Simulation summary

In2AlAsBi2 [P3m1], at 2 GPa by DFT-PBEsol => V/N 31.2 Å3/atom
manganese nickel nitride [Pm3̄m], uniaxially strained by -1.5% along [001] by DFT-PBE => electronic density of states near the Fermi level (within about 0.2 eV) 1.023 states/eV per atom, spin polarization ratio near the Fermi energy 3.25 %, highest spin magnetic moment among all atomic sites 2.233 μ_B
SnSi₃ (tin silicide) [P2₁/m] by DFT-PBE => electronic density of states near the Fermi level (within about 0.4 eV) 0.123 states/eV per atom
manganese(IV) oxide [P4₂nm], uniaxially strained by +1% along [110] by DFT-PBE (remark: doubtful) => orientationally averaged effective hole mass (harmonic average) 2.131 m0
ClIIn₂ [Amm2], +3.6% biaxial strain in (001), no Poisson relaxation by hybrid DFT (HSE06) => computed direct gap E_g,dir 1.900 eV
HfZr₃Se₈ (hafnium zirconium selenide) [Pmm2] by DFT-PBEsol => density ρ 6.470 g/cm3, average distance from each atom to its closest neighbor 2.664 Å, a 4.587 Å, b-axis length 9.162 Å, unit-cell edge length c 6.620 Å, d_avg (Se site to first-shell neighbours) 2.946 Å
Cs₂NaBiI₆ (cesium sodium bismuth iodide) [Fm3̄m], -0.75% (111) biaxial strain by PW91 => computed direct gap E_g,dir 2.388 eV
B₂NP [P6̄m2] by rev-vdW-DF2 => C13 3.04 GPa, C33 34.37 GPa, C44 10.60 GPa